Calculated properties

DFT-PBEsol predicts that MgTiCuPt in F-43m (remark: without LO-TO splitting) has a highest zone-center phonon frequency of 309 cm⁻¹.
Stillinger-Weber (force field) gives Cd2SSe in P-4m2 a volume of 26 Å³ per atom.
HSE06+BSE predicts that ordered Sr0.5Ca0.5O in P4/mmm (at 2 GPa) has a refractive index at 589 nm with excitons of 2.041.
DFT-HSE06 gives YRuIn5 in P4/mmm a formation energy of -0.4 eV per atom.
HSEsol predicts that Ta5VC6 in P-3m1 has a calculated band gap of 0.0 eV.
DFT-HSE06 predicts that ordered ZnSe0.5Te0.5 in P3m1 has a calculated smallest direct gap of 1.501 eV. In experiments on ZnSe0.5Te0.5 (alloy, F-43m), the band gap is 2.3 eV.
r2SCAN+rVV10 gives ordered CdSe0.75Te0.25 in R-3m a density of states within about 0.2 eV of the Fermi level of 0.145 states/eV per atom.
RPA@PBEsol predicts that Ru3Ga in I4/mmm (remark: doubtful: it includes the strain energy of another functional's geometry) has a formation energy of 0.0 eV per atom.